First-principles data

Task: estimate the HSE06 hybrid DFT result for a v_O-Nb_Hf pair in baddeleyite-type hafnium dioxide (on the O site with 3 Hf neighbours at a mean 2.08 Å, net spin 1 μB at charge -2 and 2 μB at charge -3, in a metastable form at charge -2) (remark: a lower electronic state was found; the spin is unsure; the host also self-traps holes; such values missed their lab check).
Answer: photoluminescence linewidth at 0 K for recombination of a valence-band hole with the defect in charge state -3 0.41 eV

Task: estimate the HSE06 hybrid DFT result for a Si_i center in beta-trisilicon tetranitride (net spin 1 μB at charge -1 and 0 μB at charge -2) (remark: such values missed their lab check).
Answer: photoluminescence linewidth at 0 K for recombination of a valence-band hole with the defect in charge state -2 0.54 eV